Formula  Case  Method  Remark  ¹⁷O quadrupolar coupling constant C_Q [MHz]
am-InGaZnO4  O atom (bonded to 3 In and 1 Ga; 3.30 Å from the defect) at interstitial H (charge -1; as a hydroxyl; nearest metals Zn at 2.2 Å, Ga at 2.4 Å, Ga at 2.6 Å, In at 2.7 Å and Ga at 3.1 Å)  HSE06 on r²SCAN geometries  such values missed their lab check; a learned potential made the glass; the structure isn't a minimum in HSE06; metals trap two of the electrons, and in HSE06 such forms are almost never as stable as charge +1; includes a lasting rearrangement of the glass  2.50